Q: What does AFQMC on the volume (with the RPA's size correction) give for AgZn2InTe4 in I-42m?
A: The volume by AFQMC is 30.68 Å³ per atom, the correction by AFQMC to the volume is -1.7 % and the bulk modulus by AFQMC is 51 GPa.